Simulation summary

Crystal, System, Theory, Remark, Result
hydrogen-terminated silicon (110) surface (one H per topmost atom) after uptake of 1.6 HCl per square nanometer, "recoil ejection of SiHCl2 from the surface, outward momentum normal to the surface imparted to the entire SiHCl2 moiety, attached via 1 Si–Si bond with its Si lying 1.09 Å beneath the topmost atom, 1.25 nm² simulation cell, 0 K", HSE06 on r²SCAN geometries, the same calculation in r2SCAN missed its lab check on differences between elements' cohesive energies, "E_removal (neutral SiHCl2 to infinite separation, unrelaxed) 2.75 eV"
"chlorine-modified monoclinic HfO2(-111) (formerly bare, O substituted by 2 Cl, 3.1 per nm²)", "recoil ejection of Hf from the surface, θ = 0° kick along the outward normal to Hf, anchored by 4 Hf-O and 2 Hf-Cl bonds, 2.33 Å below the highest atom, 1.31 nm² cell, 0 K", HSE06 on r²SCAN geometries, not checked against measurements, rigid dissociation energy for loss of neutral Hf (no atoms relaxed) 23.50 eV
"initially bare Cu(111), then modified (added I: 6.1 per nm²)", "recoil ejection of I from the surface, kick along the outward normal to the I atom, which has 3 I-Cu bonds to the surface and is outermost, 0.66 nm² cell at 0 K", RPBE on r²SCAN geometries, the same calculation in r2SCAN missed its lab check on differences between elements' cohesive energies, rigid dissociation energy for loss of neutral I (no atoms relaxed) 2.09 eV
"H-terminated Si0.5Ge0.5(100)-(2×1), one H per dimer atom, with added O at 6.5 nm⁻²", "recoil ejection of SiO from the surface, kick along the outward surface normal applied to SiO as a unit, bridging ligands included, 1 Si-Ge, 2 Si-O and 1 O-Si surface bonds, Si 2.45 Å beneath the topmost atom, 1.22 nm² supercell, T = 0 K", RPBE on r²SCAN geometries, not checked against measurements, "E_removal (neutral SiO to infinite separation, unrelaxed) 10.23 eV"